DFT results

clean Si0.5Ge0.5(001)-2×1, strained to the lattice of Si (−2.0%), reaction BH3(g) → BH2* + H* (dissociative adsorption) at the two atoms of one dimer (bare Si and bare Si), 2.36 nm² cell | r2SCAN+rVV10 (remark: one random arrangement of the alloy) | transition-state interatomic distance of the B–Si bond made in the reaction 1.97 Å | transition-state interatomic distance of the H–Si bond made in the reaction 1.52 Å | R(B-H) in the transition-state geometry, bond broken 1.93 Å | lower bound on ν‡ (imaginary mode, absolute value) 283 cm^-1
Si(100)-(2×1):H with one H per dimer atom, reaction B2H6 → B2H5* + H* (opening one of the surface's Si-Si bonds), slab cell with a surface area of 1.18 nm² | r2SCAN+rVV10 | dTS(B–Si) of the bond formed in the reaction 2.52 Å | dTS(H–Si) of the bond formed in the reaction 1.87 Å | shorter of the two scissile boron–hydrogen bond distances at the transition state 1.60 Å | boron–hydrogen distance in the transition state for the longer of the two such bonds broken in the reaction 2.22 Å | Si-Si separation in the transition state, bond broken in the reaction 2.82 Å | lower limit on the imaginary-mode wavenumber at the TS 1045 cm^-1